Computed values

When the reaction Ta-O + CH3OH → Ta-OCH3 + H-O of one molecule with one Ta-O bond in amorphous Ta2O5 (at one 1.84 Å bond picked as typical, with the attacked Ta bonded to 6 O, and the leaving O to 2 Ta at an angle of 145° to the bond, at the transition state) is calculated with r2SCAN+rVV10 (remark: a learned potential made the glass; other bonds change too; the attacked bond doesn't fully break; a higher saddle may lie on the way; the search may have missed a lower form), the Bader atomic charge Q of the attacked tantalum centre is 2.95 e, the Bader effective charge of the departing O atom is -1.27 e, the Bader charge on the O atom of the molecule is -1.18 e and the AIM charge on the hydrogen atom being transferred is 0.63 e.